DFT-HSE06 predicts that GaAl4PSb4(100) surface (Imm2) (8.5 Å film) has a calculated lowest direct bandgap of 1.504 eV.